First-principles data

| Formula | Case | Method | Remark | Result |
|---|---|---|---|---|
| clean Ru(0001) surface | (cyclopentadienyl)tris(dimethylamido)hafnium adsorbed on a full inhibitor layer of iodoethane (bound by EtI → C2H4* + I* + ½ H2; 2.5 per nm²), less one molecule per cell,, 10 Pa gas pressure, 1.57 nm² cell | transition-state theory on optB88-vdW//r²SCAN+rVV10 | not checked against measurements; with estimated vibrations | log10 θ_eq of the intact molecule at 250 °C, neglecting reactions -1.5 |
| gas-phase reaction InH2(NH2) → InH2 + NH2 | - | ωB97M(2)//PBE0-D3(BJ) | not checked against measurements | bond dissociation enthalpy at 298 K 331.4 kJ mol⁻¹ |
| an interstitial O2 molecule in amorphous In-Ga-Zn oxide (In:Ga:Zn = 1:3:6) | at a site beside a void where it rests at charge 0 as a triplet O2 molecule, with O bonded to Zn at 2.32 Å, and O bonded to no metal, Fermi level at the conduction band minimum, against O2 gas | HSE06 hybrid DFT | a learned potential made the glass; not checked against measurements, and a related check on crystals missed; without dispersion; one site in one model; includes a lasting rearrangement of the glass | formation energy at charge -2 -0.79 eV |
| amorphous mixed oxide of indium, gallium and zinc in the atomic proportions 2:1:1 | Zn atom (bonded to 4 O; 3.88 Å from the defect) at an O vacancy (charge 0; the missing O was bonded to 4 In; nearest metals In at 1.7 Å, In at 1.9 Å, In at 2.4 Å, In at 2.7 Å and In at 3.6 Å) | r2SCAN meta-GGA | not checked against measurements; a learned potential made the glass; with the core hole its sign may differ | initial-state ΔBE(Zn 1s) vs. the Zn mean in the defect-free film 0.24 eV; initial-state contribution to the Zn 1s binding energy shift, referenced to the same atom with no defect present 0.16 eV |